DFT (PBEsol) predicts that interstitial N next to a vacancy of Al in Al2Lu in Fd-3m (remark: not checked against measurements) has a formation energy above that of the most favorable N site, at the Al-rich extreme where the formation energy of a native defect falls to zero of 2.02 eV, a formation energy above that of the most favorable N site, at the Lu-rich extreme where the formation energy of a native defect falls to zero of 1.00 eV and a defect formation energy relative to the lowest-energy N site, with chemical potentials halfway between their extremes of 1.51 eV.